DFT results

GaAs (001) (clean, c(4x4) beta reconstruction), reaction SbH3(g) → SbH2* + H* (dissociative adsorption) at the two atoms of one dimer (bare As and bare As), middle dimer in its block, cell area 1.28 nm²
functional: r²SCAN+rVV10
remark: other bonds change too
Sb-As bond length of the newly formed bond in the product: 2.76 angstrom
H-As bond length of the newly formed bond in the product: 1.51 angstrom